Computed values

r²SCAN+U predicts that Fe2O5As [#15] has a maximum altermagnetic spin splitting of 0.37 eV and a mean altermagnetic band splitting of 0.090 eV.
DFT (PBE) predicts that Li3CuO6 [#12] has a largest atomic magnetic moment of 0.33 μB, a μ_0M_s of 0.00 T, a magnitude of the spin polarization at the Fermi level of 0.0 % and a FM stabilisation energy against the most favourable competing order of -3 meV per magnetic atom.
r²SCANh gives FeCoBi2O6 [#99] a largest atomic magnetic moment of 3.70 μB, a μ_0M_s of 0.09 T and a FM stabilisation energy against the most favourable competing order of -142 meV per magnetic atom.
r²SCAN+U predicts that MnNiTeO6 [#113] has a volume per atom of 10.4 Å3/atom.
HSE06 hybrid DFT gives MoSr3O6 [#148] a computed smallest direct gap of 3.92 eV.
In experiments on Tl3AsSe3 (R3m), the band gap is 1.3 eV and the density is 7.7 g/cm³. HSEsol predicts that thallium arsenic selenide (Tl3AsSe3) [#160] has a computed smallest direct gap of 0.90 eV, a ρ of 7.68 g/cm3 and a decomposition energy (negative if stable) of 7 meV/atom.
r²SCAN+U predicts that FeNa2O3 [#9] has a net spin moment of 0.00 μB per atom.
r2SCAN meta-GGA gives FeVBC [#63] a bulk modulus B of 285 GPa.
r²SCAN+U predicts that Pd2Mn2Rb3F12 [#25] has a computed smallest direct gap of 1.17 eV.
r2SCAN meta-GGA predicts that Mo3W3Lu4O24 [#5] has a volume per atom of 12.9 Å3/atom.
r²SCAN+rVV10 predicts that Cs2UO2Br4 [P21/c] has a computed electronic band gap of 2.15 eV.
r2SCAN meta-GGA predicts that Ti6Li2H7 [#225] has a formation energy from the elements of -0.25 eV per atom.
r²SCAN+rVV10 predicts that BiLuO2I2 [#99] has a volume per atom of 23.5 Å3/atom.
r2SCAN meta-GGA predicts that Mn9Cu2Ca4O24 [#8] has a formation energy from the elements of -2.21 eV per atom.
r2SCAN meta-GGA gives CuLi5O3 [#71] a formation energy from the elements of -1.67 eV per atom.
r²SCAN+U gives MnLi2CsO4 [#160] (remark: the magnetic order is undecided) a net spin moment of 0.00 μB per atom.